| crystal | expt. | functional | remark | result |
|---|---|---|---|---|
| ScSi on top of BAs(001) | - | r2SCAN with HSE06 band edges | this method failed a lab check: a barrier's change between two contacts on one III–V crystal; this method failed a lab check: a barrier's change between two nitrides or other such compounds on Si or Ge | electron Schottky barrier 1.08 eV; hole Schottky barrier 0.680 eV |
| P-31c Ti6O(0001) on Fm-3m Li3Sb(110), fit 2 | - | r2SCAN+rVV10 with HSE06 band edges | this method failed a lab check: a barrier's change between two metals on one substrate | electron Schottky barrier 0.0889 eV; hole Schottky barrier 0.939 eV |
| film of TiSe2(0001) [P-3m1] on Na2Te(111) [Fm-3m] | - | r2SCAN+rVV10 with HSE06 band edges | this method failed a lab check: a barrier's change between two metals on one substrate | electron Schottky barrier 2.56 eV; hole Schottky barrier 0.162 eV |
| film of PtGe(001) [Pnma] on Al2O3(100) [C2/m] | - | r2SCAN+rVV10 with HSE06 band edges | this method failed a lab check: a barrier's change between two metals on one substrate | electron Schottky barrier 2.61 eV; hole Schottky barrier 4.02 eV |
| film of Mo(100) [Im-3m] on MgF2(110) [P42/mnm], fit 3 | - | r2SCAN+rVV10 with HSE06 band edges | this method failed a lab check: a barrier's change between two metals on one substrate | electron Schottky barrier 2.34 eV; hole Schottky barrier 7.29 eV |
| film of TiN(100) [Fm-3m] on BaSb2O6(11-20) [P-31m] | - | r2SCAN+rVV10 with HSE06 band edges | this method failed a lab check: a barrier's change between two metals on one substrate | electron Schottky barrier 1.21 eV; hole Schottky barrier 3.65 eV |
| film of TiRu(110) [Pm-3m] on BaSnO3(100) [Pm-3m] | - | r2SCAN+rVV10 with HSE06 band edges | this method failed a lab check: a barrier's change between two metals on one substrate | electron Schottky barrier -0.118 eV; hole Schottky barrier 2.70 eV |
| Fm-3m Al(100) on Fm-3m MgO(100) | - | r2SCAN+rVV10 with HSE06 band edges | this method failed a lab check: a barrier's change between two metals on one substrate | electron Schottky barrier 3.49 eV; hole Schottky barrier 3.21 eV |
| film of NiSb2(110) [Pnnm] on BAs(110) [F-43m] | - | r2SCAN+rVV10 with HSE06 band edges | this method failed a lab check: a barrier's change between two metals on one substrate | electron Schottky barrier 1.39 eV; hole Schottky barrier 0.365 eV |
| film of PdCoO2(01-12) [R-3m] on SnO2(110) [P42/mnm], fit 2 | - | r2SCAN+rVV10 with HSE06 band edges | this method failed a lab check: a barrier's change between two metals on one substrate | electron Schottky barrier -0.0517 eV; hole Schottky barrier 2.90 eV |
| film of YSb(100) [Fm-3m] on CuInTe2(001) [I-42d] | - | r2SCAN+rVV10 with HSE06 band edges | this method failed a lab check: a barrier's change between two metals on one substrate | electron Schottky barrier 0.594 eV; hole Schottky barrier 0.237 eV |
| film of HfW2(100) [Fd-3m] on HfZrO4(001) [P-1] [baddeleyite (001)] | - | r2SCAN+rVV10 with HSE06 band edges | this method failed a lab check: a barrier's change between two metals on one substrate | electron Schottky barrier 1.28 eV; hole Schottky barrier 4.09 eV |
| Fm-3m Au(111) on Cmc21 Mg2PN3(100) | - | r2SCAN+rVV10 with HSE06 band edges | this method failed a lab check: a barrier's change between two metals on one substrate | electron Schottky barrier 4.08 eV; hole Schottky barrier 1.07 eV |
| Pm-3m MgAg(111) on P63mc CdBr2(0001) [4H polytype] | - | r2SCAN+rVV10 with HSE06 band edges | this method failed a lab check: a barrier's change between two metals on one substrate | electron Schottky barrier 0.0461 eV; hole Schottky barrier 3.84 eV |
| film of Ga(111) [Cmce] on BeS(110) [F-43m] | - | r2SCAN+rVV10 with HSE06 band edges | this method failed a lab check: a barrier's change between two metals on one substrate | electron Schottky barrier 1.44 eV; hole Schottky barrier 2.64 eV |
| P63/mmc Ti(10-11) on Fm-3m Li2S(110), fit 3 | - | r2SCAN+rVV10 with HSE06 band edges | this method failed a lab check: a barrier's change between two metals on one substrate | electron Schottky barrier 0.781 eV; hole Schottky barrier 3.54 eV |
| film of Bi(01-12) [R-3m] on CdSe(10-10) [P63mc] | - | r2SCAN+rVV10 with HSE06 band edges | this method failed a lab check: a barrier's change between two metals on one substrate | electron Schottky barrier -0.110 eV; hole Schottky barrier 1.57 eV |
| film of Au(111) [Fm-3m] on LaInO3(110) [Pnma] | - | r2SCAN+rVV10 with HSE06 band edges | this method failed a lab check: a barrier's change between two metals on one substrate | electron Schottky barrier 2.20 eV; hole Schottky barrier 2.15 eV |
| film of DyH2(111) [Fm-3m] on SrF2(111) [Fm-3m], fit 2 | - | r2SCAN+rVV10 with HSE06 band edges | this method failed a lab check: a barrier's change between two metals on one substrate; 4f levels left out | electron Schottky barrier 1.46 eV; hole Schottky barrier 7.61 eV |
| film of LaPd3(110) [Pm-3m] on CuInSe2(110) [I-42d] | - | r2SCAN+rVV10 with HSE06 band edges | this method failed a lab check: a barrier's change between two metals on one substrate | electron Schottky barrier 0.0520 eV; hole Schottky barrier 0.689 eV |
| film of Ni(111) [Fm-3m] on Ga2O3(0001) [R-3c] | Ni on Ga2O3: Schottky barrier for electrons = 1.13 eV (film, XPS) | r2SCAN+rVV10 with HSE06 band edges | this method failed a lab check: a barrier's change between two metals on one substrate | electron Schottky barrier 1.62 eV; hole Schottky barrier 3.01 eV |
| TiTe2/1L WS2 | - | r2SCAN+rVV10 with HSE06 band edges | this method failed a lab check: a barrier's change between two contacts, against spectra | electron Schottky barrier 1.16 eV; hole Schottky barrier 0.909 eV |
| Fm-3m ZrN(100) on Fm-3m RbF(100) | - | r2SCAN+rVV10 with HSE06 band edges | this method failed a lab check: a barrier's change between two metals on one substrate | electron Schottky barrier 0.259 eV; hole Schottky barrier 7.48 eV |
| P-6m2 WN(0001) on Fm-3m Li2Te(111) | - | r2SCAN+rVV10 with HSE06 band edges | this method failed a lab check: a barrier's change between two metals on one substrate | electron Schottky barrier 2.63 eV; hole Schottky barrier 0.290 eV |
| film of Ta2C(01-11) [P-3m1] on BaSnO3(100) [Pm-3m] | - | r2SCAN+rVV10 with HSE06 band edges | this method failed a lab check: a barrier's change between two metals on one substrate | electron Schottky barrier -1.09 eV; hole Schottky barrier 3.67 eV |
| P-3m1 Ta2C(10-10) on 4H SiC(10-10), fit 3 | - | r2SCAN+rVV10 with HSE06 band edges | this method failed a lab check: a barrier's change between two metals on one substrate | electron Schottky barrier 1.59 eV; hole Schottky barrier 1.55 eV |
| film of Ac(111) [Fm-3m] on BAs(111)A [F-43m], fit 2 | - | r2SCAN+rVV10 with HSE06 band edges | this method failed a lab check: a barrier's change between two metals on one substrate | electron Schottky barrier 1.07 eV; hole Schottky barrier 0.686 eV |
| Ti2CCl2/1L Sb2Te3 | - | r2SCAN+rVV10 with HSE06 band edges | this method failed a lab check: a barrier's change between two contacts, against spectra | electron Schottky barrier 0.261 eV; hole Schottky barrier 0.473 eV |
| film of TaS2(0001) [P63/mmc] on CdCl2(0001) [R-3m] | - | r2SCAN+rVV10 with HSE06 band edges | this method failed a lab check: a barrier's change between two metals on one substrate | electron Schottky barrier 2.12 eV; hole Schottky barrier 2.74 eV |
| film of RuB2(100) [Pmmn] on Y2SiO5(11-1) [C2/c] | - | r2SCAN+rVV10 with HSE06 band edges | this method failed a lab check: a barrier's change between two metals on one substrate | electron Schottky barrier 2.37 eV; hole Schottky barrier 4.19 eV |
| GdSi2 on top of Si(110) | GdSi2 on Si: Schottky barrier for electrons = 0.37 eV (n-type Si, polycrystalline metal, I-V), Schottky barrier for holes = 0.67 eV (film, (100) face, p-type Si, single-crystal orthorhombic epitaxial silicide) | r2SCAN with HSE06 band edges | 4f levels left out | electron Schottky barrier 0.764 eV; hole Schottky barrier 0.355 eV |
| interface between Ti(0001) and MgF2(101) | - | r2SCAN+rVV10 with HSE06 band edges | - | electron Schottky barrier 2.44 eV |